Calculated properties

rev-vdW-DF2 gives the band of the bend of OH bonded to Hf and Si (one mode per cell) at the reacting site before the step O-HfCl3* + O → O-HfOCl2* + Cl (earlier: HfCl4 binds at O-H and loses Cl as HCl) on hydroxylated α-cristobalite SiO2(101) (single silanols, 4.9 OH/nm²) (supercell cross-section 1.6 nm²) (remark: such values missed their lab check in r2SCAN+rVV10) a harmonic frequency of 1124 cm⁻¹.
rev-vdW-DF2 predicts that the band of the rock of CH3 bonded to N (the 3rd highest in wavenumber of 3 such; one mode per cell) at the reacting site after the step SiMe3* → SiMe2* + Me* (earlier: SiMe3(NMe2) dissociates at its bond to NMe2) on bare Ir(111) (1.0 nm² cell) (remark: such values missed their lab check in r2SCAN+rVV10; the product may have lower forms) has a harmonic frequency of 1042 cm⁻¹.
r²SCAN predicts that the Sb_Si–F_i pair in zinc-blende SiGe (an ordered alloy, charge 0, Cs symmetry, local vibrational mode: the 3rd highest of 5 found about its light atoms, in a phonon gap) (remark: its lab check passed, but had no case like this; the defect has a further local mode, which wasn't calculated) has a harmonic vibrational frequency of 274 cm⁻¹, a vibrational wavenumber in the harmonic approximation using a cell with 64 sites and a single k point of 275 cm⁻¹ and a wavenumber ν̃ in the harmonic approximation (Si-30 replacing one Si-28 atom 1.84 Å away from the defect's F) of 273 cm⁻¹.
r2SCAN+rVV10 gives the band of the symmetric In-C stretch of CH3 bonded to In (one mode per cell) at the reacting site after the step InMe3 → InMe2* + Me* on Ru(0001) covered by a quarter monolayer of hcp-hollow O in a (2×2) structure (supercell cross-section 1.0 nm²) (remark: such values missed their lab check in r2SCAN+rVV10; the product may have lower forms) a harmonic frequency of 478 cm⁻¹ and a ν̃_harm with H replaced by ²H of 436 cm⁻¹.
PBEsol gives the band of the skeletal bend at Al bonded to two Cl and two O (mixed with the In-O stretch of OH bonded to Al and In; one mode per cell) at the reacting site before the step O-H* + O-AlCl2* → (O)2AlCl* + HCl (earlier: AlCl3 monomer binds at O-H and loses Cl as HCl) on amorphous InGaZnO4 with a surface OH density of 6.9 nm⁻² (supercell cross-section 1.2 nm²) (remark: such values missed their lab check in r2SCAN+rVV10; one small patch, and a learned potential made the glass; other bonds also changed, which the equation doesn't show; less sure, as it couples to atoms that were held) a harmonic frequency of 442 cm⁻¹.
r2SCAN+rVV10 predicts that the band of the antisymmetric Hf-O stretch of OH bonded to two Hf (mixed with the bend of OH bonded to two Hf; symmetric Hf-O stretch of OH bonded to two Hf; 3 modes per cell) at the reacting site before the step O-H* + MoO2Cl2 → O-MoO2Cl* + HCl on hydroxylated (001)-oriented monoclinic HfO2 surface with 7.6 × 10¹⁴ bridging OH/cm² (supercell cross-section 1.1 nm²) (remark: such values missed their lab check in r2SCAN+rVV10; less sure, as it couples to atoms that were held) has an intensity-weighted harmonic frequency ΣI_iω_i/ΣI_i of 515 cm⁻¹.
r2SCAN+rVV10 gives the band of the symmetric N-C stretch of CH3 bonded to N (one mode per cell) at the reacting site after the step SiMe3(NMe2) → SiMe3* + NMe2* on bare Au(111) (1.2 nm² cell) (remark: such values missed their lab check in r2SCAN+rVV10; the real surface's full reconstruction is left out; the product may have lower forms) a harmonic frequency of 914 cm⁻¹ and a ν̃_harm with H replaced by ²H of 803 cm⁻¹.
r2SCAN+rVV10 predicts that a gain peak (mostly the Si-H stretch of SiH bonded to three Si; the lower in wavenumber of 2 such) in the infrared difference spectrum (after less before, reacting groups only, field normal to the surface, 20 cm-1 line width) of the step Si-H* + Hf(NEt2)4 → Si-Hf(NEt2)3* + HNEt2 on H-terminated Si(100)-(2×1) (one H per dimer atom) (supercell cross-section 1.2 nm²) (remark: the product may have lower forms) has a harmonic frequency of 2137 cm⁻¹.